## NiRh$_{5}$ (P4/mmm, #123), under uniaxial strain of +1% in the [001] direction
DFT (PBEsol) results
density of states within about 0.2 eV of the Fermi level: 1.472 states/eV per atom
energy relative to the unstrained cell: 1.198 meV/atom
uniaxial stress, positive in tension: 2.665 GPa

## L12 MnPt3 (Pm-3m)
PBEsol+SOC results
density of states within about 0.2 eV of the Fermi level: 0.860 states/eV per atom
largest spin moment on one atom: 3.698 μB
largest orbital moment on one atom, in size: 0.018 μB
measured: ordered moment = 3.64 μB (Cu3Au type, for Mn, ordered state)

## CuGa$_{2}$S$_{4}$ (I$\bar{4}$, #82)
DFT (PBEsol) results
density of states within about 0.2 eV of the Fermi level: 0.761 states/eV per atom

## CuNi$_{4}$Rh$_{3}$ (P4/mmm, #123)
SCAN results
density of states within about 0.2 eV of the Fermi level: 0.983 states/eV per atom
spin polarisation near the Fermi level: -50.75 %
largest spin moment on one atom: 1.019 μB

## AuInPt$_{3}$Sn (P3m1, #156)
DFT (LDA) results
density of states within about 0.2 eV of the Fermi level: 0.423 states/eV per atom

## Co$_{3}$Ir$_{5}$ (P4/mmm, #123)
DFT (PBEsol) results
density of states within about 0.2 eV of the Fermi level: 1.185 states/eV per atom
spin polarisation near the Fermi level: -6.92 %
shear modulus (Hill average): 199.9 GPa
Young's modulus (Hill average): 497.9 GPa
elastic constant C11: 631.3 GPa
elastic constant C12: 135.9 GPa

## HfSe$_{2}$Te$_{2}$Ti (P2/m, #10)
rVV10 results
density of states within about 0.2 eV of the Fermi level: 0.314 states/eV per atom
shear modulus (Hill average): 19.29 GPa
Young's modulus (Hill average): 48.25 GPa
Poisson's ratio (Hill average): 0.251

## TiS2 (P42/mnm)
vdW-DF3-opt2 results
density of states within about 0.2 eV of the Fermi level: 0.133 states/eV per atom

## MoGeO2 (C2/m), -3% biaxial strain in the (010) plane, other dimensions held
DFT (PBEsol) results
density of states within about 0.2 eV of the Fermi level: 0.321 states/eV per atom
mean Fermi velocity: 6.457 10⁵ m/s
energy relative to the unstrained cell: 26.23 meV/atom
mean in-plane stress, positive in tension: -13.57 GPa

## TaIrTiAl (F-43m)
r2SCAN+SOC results
remark: not the ground state
density of states within about 0.2 eV of the Fermi level: 0.218 states/eV per atom
largest spin moment on one atom: 1.600 μB
largest orbital moment on one atom, in size: 0.009 μB

## Cd$_{4}$Co (I4/m, #87)
hybrid DFT (HSE06) results
density of states within about 0.2 eV of the Fermi level: 0.251 states/eV per atom

## Mo (Fddd, #70)
DFT (PBEsol) results
density of states within about 0.2 eV of the Fermi level: 0.740 states/eV per atom
mean Fermi velocity: 5.151 10⁵ m/s
shear modulus (Hill average): 82.42 GPa
Young's modulus (Hill average): 223.9 GPa
Poisson's ratio (Hill average): 0.358
longitudinal speed of sound in a polycrystal: 6.049 km/s
measured: Mo (Im-3m): Young's modulus = 343 GPa (298 K, wire), Poisson's ratio = 0.307, longitudinal speed of sound = 6.29 km/s (293 K); Mo (bcc, Im-3m): shear modulus = 116 GPa